Calculated properties

Formula; Space group; Case; Functional; Remark; Result; experiment
CdAg2GeS4; #121; -1% [100] uniaxial strain; HSE06 hybrid DFT; -; "lattice parameter c 11.82 Å; volumetric mass density 4.730 g/cm3; average distance from each atom to its closest neighbor 2.356 Å; d_min(S–first shell) 2.232 Å; longest S bond length in the first coordination shell 2.566 Å; average Poisson strain 0.407 %"; unstrained CdAg2GeS4 (orthorhombic): density 4.827 g/cm³ (calculated from X-ray cell)
Rh6CuNiAl4; I4/mmm; -2.25% biaxial strain in the (100) plane; r2SCAN meta-GGA; -; "lattice parameter c 17.31 Å; volumetric mass density 9.290 g/cm3; average distance from each atom to its closest neighbor 2.492 Å; d_min(Cu–first shell) 2.508 Å; longest Cu bond length in the first coordination shell 2.960 Å; out-of-plane strain normal to (100) 1.668 %"; -
SnAuNi; #139; +1.5% [100] uniaxial strain; r2SCAN meta-GGA; -; "lattice parameter c 12.50 Å; volumetric mass density 11.94 g/cm3; average distance from each atom to its closest neighbor 2.667 Å; d_min(Ni–first shell) 2.644 Å; longest Ni bond length in the first coordination shell 2.886 Å; average Poisson strain -0.484 %"; -
AgKF6; #166; at p = 1.5 GPa; r2SCAN meta-GGA; -; "lattice parameter c 7.035 Å; volumetric mass density 3.859 g/cm3; average distance from each atom to its closest neighbor 2.000 Å; d_min(Ag–first shell) 1.888 Å; longest Ag bond length in the first coordination shell 1.888 Å"; -
SiC; P42/mnm; -2% uniaxial strain along [100]; r2SCAN meta-GGA; -; "lattice parameter c 3.082 Å; volumetric mass density 3.135 g/cm3; average distance from each atom to its closest neighbor 1.854 Å; d_min(C–first shell) 1.854 Å; longest C bond length in the first coordination shell 1.902 Å; average Poisson strain 0.403 %"; unstrained SiC (alpha, wurtzite, P63mc): density 3.21 g/cm³ (300 K)
Pd5Co; #189; +1.5% (10-10) biaxial strain; DFT (PBEsol); -; "lattice parameter c 4.494 Å; volumetric mass density 11.44 g/cm3; average distance from each atom to its closest neighbor 2.655 Å; d_min(Co–first shell) 2.663 Å; longest Co bond length in the first coordination shell 2.742 Å; out-of-plane strain normal to (10-10) -1.352 %"; -
ZnNi2Sc3; #123; +2.4% (100) biaxial strain; DFT (PBEsol); -; "lattice parameter c 9.793 Å; volumetric mass density 5.319 g/cm3; average distance from each atom to its closest neighbor 2.749 Å; d_min(Zn–first shell) 2.885 Å; longest Zn bond length in the first coordination shell 3.321 Å; out-of-plane strain normal to (100) -2.273 %"; -
CsHF; C2/m; -; DFT (PBEsol); doubtful; "lattice parameter c 8.511 Å; average distance from each atom to its closest neighbor 1.986 Å"; -
KRb2TeH; #123; +1% [100] uniaxial strain; r2SCAN meta-GGA; -; "lattice parameter c 5.439 Å; volumetric mass density 3.307 g/cm3; average distance from each atom to its closest neighbor 2.984 Å; d_min(H–first shell) 2.719 Å; longest H bond length in the first coordination shell 2.810 Å; average Poisson strain -0.125 %"; -
tungstia (WO3); #113; -1.5% (001) biaxial strain; DFT (PBEsol); doubtful: the cell's symmetry or starting geometry may have kept it from a lower structure; "lattice parameter c 3.962 Å; volumetric mass density 6.982 g/cm3; average distance from each atom to its closest neighbor 1.817 Å; d_min(W–first shell) 1.749 Å; longest W bond length in the first coordination shell 2.213 Å; out-of-plane strain normal to (001) 2.228 %"; unstrained WO3 (P21/c): density 7.3 g/cm³
ZnMgGeS4; #82; -2.4% [110] uniaxial strain; r2SCAN meta-GGA; -; "lattice parameter c 10.58 Å; volumetric mass density 3.200 g/cm3; average distance from each atom to its closest neighbor 2.273 Å; d_min(Zn–first shell) 2.334 Å; longest Zn bond length in the first coordination shell 2.336 Å; average Poisson strain 0.629 %"; -
KZnAs; P4/nmm; -; HSE06 hybrid DFT; doubtful: two programs disagree under PBEsol; lattice parameter c 7.872 Å; -